First-principles data

Compound  Space group  System  Theory  Distance between the film's outermost nuclei other than H [Å]  Shortest distance between two atoms other than H [Å]
SiSn (0 0 1) surface  Fmmm  H-terminated 21.9 Å slab  r2SCAN  20.11  2.422
Si (silicon)  P2_1/m  (0 1 0) facet, H-terminated 11.5 Å slab  HSE06  9.765  2.284
Sn2GeSi (1 1 0) surface  I-42d  H-terminated 4.3 Å slab  HSE06  2.146  2.578
SiGe (1 0 0) surface  Pmma  H-terminated 7.8 Å slab  HSE06  5.907  2.349
SnGe2 (0 0 1) surface  I4_1/amd  H-terminated 9.0 Å slab  r2SCAN  7.497  2.511
4H-silicon carbide (10-10) surface  -  H-terminated 5.3 Å slab  r2SCAN  4.405  1.871
SnSi3 (0 1 0) surface  Imm2  H-terminated 13.2 Å slab  HSE06  10.88  2.360
SnGeSi4  I-4m2  (100) surface, 6.0 Å film, hydrogen-capped  HSE06  4.123  2.338
SnGe (10-11) surface  P6_3/mmc  H-terminated 10.9 Å slab  r2SCAN  10.37  2.440
Ge2Si (10-10) surface  P-3m1  H-terminated 13.7 Å slab  HSE06  12.59  2.350
GeSi2 (0 0 1) surface  Pmna  H-terminated 11.0 Å slab  HSE06  9.640  2.338
Si2GeSn (1 0 0) surface  Ama2  H-terminated 6.0 Å slab  r2SCAN  4.545  2.383
Sn3Ge4 (0 0 1) surface  C2/m  H-terminated 12.8 Å slab  r2SCAN  11.30  2.464